crystal, symmetry, system, method, remark, surface energy σ [J m⁻²], expt.
Ag2GeS3, Cmc21, "(100) surface, 5.8 Å film", r2SCAN, doubtful: it includes the strain energy of another functional's geometry, 0.20, -
L1₀-ordered AgAu, -, "(110) surface, slab thickness = 6.2 Å", MACE-MPA-0 (machine-learned potential), -, 0.83, -
alpha-cristobalite-like carbon dioxide, -, "(001) surface, slab thickness = 8.5 Å", LDA, doubtful: it includes the strain energy of another functional's geometry, -0.14, -
barium strontium platinum antimonide BaSrPt₂Sb₆, "Amm2, No. 38", "(110) surface, slab thickness = 8.0 Å", r2SCAN, doubtful: it includes the strain energy of another functional's geometry, 0.34, -
HfTiN, Pmn21, "(100) surface, 7.8 Å film", PBE, doubtful: it includes the strain energy of another functional's geometry, 2.43, -
hcp elemental magnesium, "P6₃/mmc, No. 194", "(0001) surface, slab thickness = 15.4 Å", LDA, doubtful: it includes the strain energy of another functional's geometry, 0.62, Mg (P63/mmc): mean surface energy = 0.79 J/m²
Nb2AsP, Imm2, "(100) surface, 6.7 Å film", PBEsol, -, 2.63, -
khatyrkite (Al₂Cu), -, "(101) surface, slab thickness = 5.6 Å", optB88-vdW, -, 1.08, -
intermetallic Ba₂Sn, "Pnma, No. 62", "(010) surface, slab thickness = 5.7 Å", PBE, -, 0.34, -
zirconium tantalum carbide ZrTaC₂, "P4/mmm, No. 123", "(110) surface, slab thickness = 9.2 Å", PBEsol, doubtful: it includes the strain energy of another functional's geometry, 1.75, -
ordered AlP₀.₅As₀.₅, "Pmn2₁, No. 31", "(100) surface, slab thickness = 7.9 Å", MACE-MPA-0 (machine-learned potential), -, 0.72, -
Al₂As₂In₃P₃, "R3m, No. 160", "(11-20) surface, slab thickness = 4.1 Å", PBEsol, -, 0.55, -
titanium(IV) oxide(B), "C2/m, No. 12", "(001) surface, slab thickness = 6.3 Å", PBE, doubtful: it includes the strain energy of another functional's geometry, 0.38, "TiO2 (rutile, P42/mnm): mean surface energy = 2.2 J/m² (anhydrous surface)"
4H-zinc monosulfide, "P6₃mc, No. 186", "(10-10) surface, slab thickness = 6.7 Å", PET-OMAD-S (machine-learned potential), -, 0.56, -
ordered PtGe₀.₅Si₀.₅, "Pmn2₁, No. 31", "(100) surface, slab thickness = 3.7 Å", CHGNet 0.3.0 (machine-learned potential), -, 0.77, -
D019 Mg₃Sn, -, "(0001) surface, slab thickness = 12.9 Å", PBEsol, -, 0.57, -
FeCoSi4, R-3m, "(11-20) surface, 7.6 Å film", PBEsol, doubtful, 1.87, -
zinc-blende cadmium(II) telluride, "F-43m, No. 216", "(110) surface, slab thickness = 11.6 Å", revPBE, doubtful: it includes the strain energy of another functional's geometry, 0.13, -
ordered PbSe₀.₆Te₀.₄, "C2/m, No. 12", "(100) surface, slab thickness = 6.4 Å", LDA, doubtful: it includes the strain energy of another functional's geometry, 0.55, -
stannic selenide (SnSe₂), "I-42d, No. 122", "(110) surface, slab thickness = 8.9 Å", PBE, -, 0.41, -
alpha-cristobalite silicon(IV) oxide, -, "(100) surface, slab thickness = 7.5 Å", PBE, -, 0.62, "SiO2 (amorphous, fused silica): mean surface energy = 0.3 J/m² (approximate, solid-vapour)"
copper selenide Cu₃Se₂, "P-42₁m, No. 113", "(100) surface, slab thickness = 9.4 Å", r2SCAN, doubtful: it includes the strain energy of another functional's geometry, 1.09, -
GeNiPtSi, "Pmc2₁, No. 26", "(010) surface, slab thickness = 6.0 Å", r2SCAN, -, 1.89, -
lutetium cobalt manganese silicide LuCoMnSi₂, "I-4m2, No. 119", "(100) surface, slab thickness = 3.9 Å", PBE, -, 1.84, -